Computed values

When BaMgH₄ (No. 63) is calculated with DFT-HSE06, the optical permittivity ε_opt is 4.11, the refractive index n is 2.03, the birefringence is 0.053, the sub-bandgap reflectance is 0.115 and the electronic polarizability volume is 9.84 Å³ per formula unit.